When GaHg2AgSe2S2 (Cm) is calculated with r2SCAN, the density is 6.523 g/cm³, the mean distance to the nearest neighbour is 2.444 Å, the lattice constant a is 15.13 Å, the lattice constant b is 4.089 Å, the lattice constant c is 7.168 Å and the β of the conventional cell is 113.1 °. We ran M11 on SnCa2Te3 (P-3m1) and found that its calculated smallest direct gap is 5.980 eV. We ran HSE06 on ordered Cs0.5K1.5AgAs (Pm) and found that its bulk modulus is 20 GPa. When Ti3TaCN (Imm2) is calculated with PBEsol (remark: without LO-TO splitting), the highest zone-center phonon is 714 cm⁻¹. When TlKGeCl6 (F-43m) is calculated with PBEsol, the shear modulus (Hill average) is 9.39 GPa, the Young's modulus (Hill average) is 24.04 GPa, the elastic constant C11 is 26.67 GPa, the elastic constant C12 is 13.96 GPa and the elastic constant C44 is 12.21 GPa. We ran PBEsol on Mg5Se4Te (R3m) and found that its lowest optical phonon at the zone centre (negative if imaginary) is 28.16 cm⁻¹. When RbCsGeBr4 (I4mm) is calculated with MACE-MPA-0+D3(BJ) (machine-learned potential), the formation energy is -1.57 eV per atom. We ran WC on Zn3Ni (I4/mmm) and found that its calculated band gap is 0.00 eV. When WMoAl2 (Pmmm) is calculated with WC (remark: doubtful), the mean Fermi velocity is 5.772 10⁵ m/s. We ran LDA on Pt5Cd (Cmmm) and found that its density of states within about 0.2 eV of the Fermi level is 0.969 states/eV per atom. We ran HSE06 on ScRbSbH (P3m1) and found that its lattice constant a is 4.747 Å, its lattice constant c is 6.497 Å, its density is 3.317 g/cm³, its mean distance to the nearest neighbour is 2.393 Å and its mean distance from Sc to its nearest neighbour is 1.894 Å. We ran PBEsol on Ta2NiSi2 (Immm) and found that its density of states within about 0.2 eV of the Fermi level is 0.248 states/eV per atom, its shear modulus (Hill average) is 139.0 GPa, its Young's modulus (Hill average) is 347.2 GPa, its Poisson's ratio (Hill average) is 0.249, its longitudinal speed of sound in a polycrystal is 6.030 km/s and its transverse speed of sound in a polycrystal is 3.484 km/s. When RhVMo2 (P4/mmm) is calculated with PET-OMat-S (machine-learned potential), the lowest optical phonon at the zone centre (negative if imaginary) is 130.4 cm⁻¹. When InScNa2Br6 (R3) is calculated with optPBE-vdW, the electron effective mass is 2.53 electron masses. We ran PET-OMat-S (machine-learned potential) on ordered Mg0.25Hg0.75S0.25Te0.75 (Amm2) and found that its lowest optical phonon at the zone centre (negative if imaginary) is 15.80 cm⁻¹. When ordered GaP0.2As0.2Sb0.6 (R3m) is calculated with r2SCAN, the volume is 25.9 Å³ per atom.